First-principles data

Rh₄P₄SeS₃ (#146) was studied in HSE06 hybrid DFT, where its density equals 6.498 g/cm³, its mean distance to the nearest neighbour equals 2.222 Å, its lattice constant a equals 8.032 Å, its lattice constant c equals 9.753 Å, its mean distance from Se to its 4 nearest neighbours equals 2.388 Å and its mean distance from S to its 4 nearest neighbours equals 2.341 Å.
Sb₂TeSeBr₂ (#6) was studied in r²SCAN+D3(BJ), where its shear modulus (Hill average) equals 12.56 GPa, its Young's modulus (Hill average) equals 31.79 GPa, its energy of mixing from SbTeBr and SbSeBr in the P3m1 structure equals 3.713 meV/atom and its Poisson's ratio (Hill average) equals 0.265.
Neutral V_{Zn} in ZnAl₂SeTe₃ (#1) (35-atom simulation cell, with respect to the elemental phases) was studied in PET-OMat-S (machine-learned potential), where its defect formation energy equals 2.19 eV.
Ta_{Te} in Ag₂TeSe₄ (#55) (substituted fraction x = 1/4) was studied in HSE06 hybrid DFT, where its density of states within about 0.4 eV of the Fermi level equals 0.405 states/eV per atom.
A film with its surfaces parallel to the (101̄1) planes of Pt₂Sn₅ (~8 Å thick) was studied in DFT (PBEsol), where its work function equals 4.24 eV.
Within SG4, the (100) surface of BaSrSi (Pnma) (16.8 Å film) (remark: doubtful: it includes the strain energy of another functional's geometry) is found to have a surface energy of 0.57 J/m2.
PtNi₂Sn₄ (#166) was studied in PET-OMat-S (machine-learned potential), where its bulk modulus equals 98 GPa.
Ti₂NiAl₃ (#194) was studied in EAM (force field) (remark: doubtful: it relaxed to a cell whose proportions differ from the given one's by over 8%), where its bulk modulus equals 89 GPa.